compound; system; theory; remark; result
fluorinated wurtzite ZnO (101̄0) surface with an F coverage of 11.9 nm⁻²; ligand transfer F* + AlH(CH3)2 → H* + AlF(CH3)2, which hands H to a top Zn atom (originally bonded to 4 F and 1 O), cell area 1.34 nm²; r2SCAN+rVV10; the surface is metastable, as it has a lower form; "Bader charge of the reacting Zn atom in the activated complex 1.11 e; Bader charge of the reacting F atom in the activated complex -0.78 e; Bader charge of the reacting Al atom in the activated complex 2.40 e; Bader charge of the reacting H atom in the activated complex -0.37 e"
Langmuir–Hinshelwood step cyclo[C(CCH₂)CHCH(O)CHCHCH](a) + O(a) → cyclo[C(CCH)CHCH(O)CHCHCH](a) + OH(a) over Mo(111); -; harmonic transition-state theory on optB88-vdW//rev-vdW-DF2; the same calculation in rev-vdW-DF2 missed its lab check on barriers; "base-10 logarithm of the per-site forward rate constant in s⁻¹ at 200 °C and unit coverages 3.0; base-10 logarithm of the per-site forward rate constant in s⁻¹ at 300 °C and unit coverages 4.7; base-10 logarithm of the per-site forward rate constant in s⁻¹ at 400 °C and unit coverages 6.0; log10 of the site-normalized backward rate constant in s⁻¹ at unit coverages, 300 °C 7.7"
V_O + 2H defect complex in low-density amorphous InGaZnO₄ (4.75 g cm⁻³); -; DD-PBE0; "a learned potential made the glass; not checked against measurements"; "σ(ΔE) over sites per H for vacancy filling from H₂(g), q_empty = 0, q_filled = 0, E_F = E_CBM 0.23 eV; σ(ΔE) over sites per H for vacancy filling from H₂(g), q_empty = +2, q_filled = 0, E_F = E_CBM 0.38 eV"
the reaction CH2N(CH)CHC* → CH2N(C)CHC* + H* on Ni-terminated δ-Ni2Si(100) (axes b < a < c); -; rev-vdW-DF2; -; "length of the breaking C-H bond in the transition state 1.75 Å; ν‡ (magnitude of the imaginary frequency, fixed slab) 583 cm⁻¹; net Bader charge on the adsorbate in the activated complex -2.08 e; E_ZPE(TS) − E_ZPE(IS) -0.12 eV"
Cr + In system (two neutral atoms in free space); spin treatment: unrestricted, state: lowest found; scalar-relativistic Hartree-Fock; unlike r2SCAN's; "number of excess majority-spin electrons at a distance of 0.25 Å 3; number of excess majority-spin electrons at a distance of 0.3 Å 1; number of excess majority-spin electrons at a distance of 0.7 Å 3; number of excess majority-spin electrons at a distance of 0.8 Å 3; number of excess majority-spin electrons at a distance of 0.9 Å 3; number of excess majority-spin electrons at a distance of 1.1 Å 7"
hydroxylated m-ZrO₂(1̄11) with 4.5 bridging OH/nm²; "reaction O-H* + Hf(NMe2)4 → O-Hf(NMe2)3* + HNMe2 (Hf(NMe2)4 = tetrakis(dimethylamido)hafnium) at a full inhibitor layer of (dimethylamino)trimethylsilane (bound by SiMe3(NMe2) + H* → SiC3H9* + C2H7N; 3.0 per nm²), less one molecule per cell,, supercell area of 1.33 nm²"; ωB97M-V//r2SCAN+rVV10; not checked against measurements; "apparent barrier (transition state vs. separated reactants) -0.51 eV; barrier height measured from the adsorbed state 0.56 eV; transition-state energy difference between the inhibited and uninhibited surfaces (inhibited − uninhibited, each at its best site) 2.12 eV; reaction energy with the products still adsorbed, referenced to the separated reactants -1.40 eV; overall energy change of reaction from isolated reactants to isolated products -1.32 eV"
gaseous BF2(NH2); name: aminodifluoroborane; ωB97X-D3(BJ); -; "Hirshfeld charge on B 0.33 e; net charge on each F atom from Hirshfeld population analysis -0.17 e; net charge on the amido ligand from Hirshfeld population analysis 0.00 e"
an isolated pair of neutral P and Lu atoms; lowest electronic state found; scalar-relativistic r2SCAN; -; "HOMO energy at 0.6 Å -4.87 eV; HOMO energy at 0.7 Å -4.30 eV; HOMO energy at 0.8 Å -4.44 eV; HOMO energy at 0.9 Å -3.36 eV; HOMO energy at 1 Å -3.88 eV; HOMO energy at 1.1 Å -3.69 eV"